Sr2BiSbO6 (R-3) by DFT-r2SCAN -> wavenumber of the lowest-lying optical phonon at the Brillouin zone centre (negative if imaginary) 69.09 1/cm
NiAs-type niobium monosulfide (P6_3/mmc), -1% strain applied along the [1-100] axis by DFT-PBEsol -> near-Fermi-level density of states (DOS, window half-width ≈ 0.2 eV) 0.650 states/eV per atom, mean magnitude of the group velocity on the Fermi surface 5.241 10⁵ m/s, strain-induced change in total energy 0.756 meV per atom, uniaxial stress σ (positive in tension) -1.750 GPa
LaAgGa2Al (Imm2) by DFT (LDA) -> calculated electronic band gap 0.00 eV
HgMgZnS3 (Cm) by MACE-MPA-0 (machine-learned potential) -> transverse wave speed cT in a polycrystalline solid 2.093 km/s, ΘD (elastic) 244.7 K
Nb2VMn3 (P4/mmm), +2% (110) biaxial strain by SOGGA -> near-Fermi-level density of states (DOS, window half-width ≈ 0.2 eV) 0.396 states/eV per atom, strain-induced change in total energy 11.65 meV per atom, mean in-plane stress σ∥ (positive = tensile) 7.026 GPa
CdZn2WAs4 (I-42m) by MACE-MPA-0 (machine-learned potential) -> K0 61 GPa
Mg6CuGa2 (P-62m) by DFT-PBEsol -> ΔHf -0.12 eV atom⁻¹
La2AlSbTe6 (Cm) by optB86b-vdW -> calculated electronic band gap 0.67 eV